Calculations on body-centered cubic molybdenum(111) (4.5 Å film) with DFT-PBE yield a surface energy of 2.97 J/m2. As measured, Mo (bcc, Im-3m) has a mean surface energy of 2.2 J/m².

Calculations on As1 Lu2 P3 Sc2 [No. 139] with PET-MAD-S 1.6 (machine-learned potential) yield an E_form of -1.74 eV/atom.

With HSEsol, we obtain for ordered In₀.₅Ga₀.₅S(100) [No. 31] (5.7 Å film) an electron affinity of 4.95 eV.

Calculations on a neutral V_Br center in Br1 Cl1 Na6 O2 [No. 225] (40-atom cell) with DFT-PBE (remark: doubtful: the moment doesn't fit the electron count, so bands are partly filled on this k-mesh) yield a theoretical largest energy gap near the Fermi level of 1.410 eV and a theoretical E_LUMO − E_HOMO of 0.000 eV.

With PBE+D3(BJ), we obtain for Br2 Cl6 Hf1 Zr1 [No. 1] an E_form of -1.86 eV/atom.

Calculations on ordered Sc₀.₅Al₀.₅N(112̄0) [No. 156] (10.0 Å film) with DFT-HSE06 yield a theoretical band gap of 3.16 eV.

Calculations on a neutral V_B center in B4 P3 Sb1 [No. 215] (32-atom cell) with DFT-HSE06 yield a theoretical E_LUMO − E_HOMO of 0.000 eV.

With WC, we obtain for O substituting for N in Zr3CN2 [I4/mmm] (1 in 10) a D(E) averaged from about 0.4 eV below to about 0.4 eV above E_F of 0.252 states/eV per atom.

With revTPSS, we obtain for the (110) surface of InN [F-43m] (3.5 Å film) a VBM depth below vacuum of 5.38 eV.

With PBE+D3(BJ), we obtain for scandium(III) telluride [No. 166] a theoretical band gap of 0.17 eV.

With DFT (LDA), we obtain for a neutral Sn vacancy in PbSnO2 [P4mm] (32-atom cell) a theoretical largest energy gap near the Fermi level of 0.737 eV and a theoretical E_LUMO − E_HOMO of 0.000 eV.

With PET-OMat-S (machine-learned potential), we obtain for a neutral V_Co center (next to 4 Co, 4 Fe and 4 Pt) in Co3 Fe2 Pt3 [No. 115] (32-atom cell, from the pure elements) a defect formation energy of 1.78 eV.

Calculations on the (11-20) surface of Co2NiSi6 [P-3m1] (5.7 Å film) with DFT-PBEsol yield a surface energy of 1.88 J/m2.

Calculations on As1 Ga3 P2 [No. 8] with PET-OMat-S (machine-learned potential) yield an E_form of -0.38 eV/atom.

Calculations on Cd1 Cl1 N1 Zn1(112̄0) [No. 160] (5.2 Å film) with PBE+D3 (remark: doubtful: it includes the strain energy of another functional's geometry) yield a surface energy of 0.73 J/m2.

With DFT-HSE06, we obtain for an ultrathin sheet of indium monosulfide [No. 194] (2 layers) an electron affinity of 4.30 eV.